Computed values

Formula	Case	Method	Transition-state interatomic distance of the V–O bond made in the reaction [Å]	TS bond distance H-O, shorter of the two bonds formed in the reaction [Å]	TS bond distance H-O, longer of the two bonds formed in the reaction [Å]	TS bond length of the shorter of the two O–H bonds that are cleaved [Å]	TS bond length of the longer of the two O–H bonds that are cleaved [Å]	Lower bound on the magnitude of the imaginary frequency at the transition state [1/cm]
α-cristobalite SiO2(101) with 4.9 single silanols per nm²	reaction O-VOCl2* + H2O → O-VCl2(OH)2* (addition across a double bond; following O-H* + VOCl3 → O-VOCl2* + HCl; the grafted V is bonded to one O of the surface), 1.63 nm² cell	r²SCAN+rVV10	1.97	1.03	1.14	1.27	1.54	490